formula; space group; system; functional; result
ZrRuSb; #216; -; PBEsol with spin–orbit coupling; "electron–phonon coupling constant λ 0.78; relative contribution of the three lowest phonon branches to λ 42 %; superconducting critical temperature T_c 6.0 K; superconducting Tc from anisotropic theory 6.3 K; McMillan superconducting critical temperature 6.4 K; critical temperature T_c estimated with the Allen–Dynes equation 6.6 K"
Ba2MgAsP; #36; hole-type charge carriers; HSE06 with spin–orbit coupling; "max. power factor/τ (T = 300 K) 8.4 ×10¹⁰ W/(m K² s); max. power factor/τ (T = 600 K) 20 ×10¹⁰ W/(m K² s); max. power factor/τ (T = 900 K) 28 ×10¹⁰ W/(m K² s)"